Within MACE-MPA-0+D3(BJ) (machine-learned potential), BaO4Br2 (#68) is found to have a cell volume per atom of 20.6 Å^3/atom.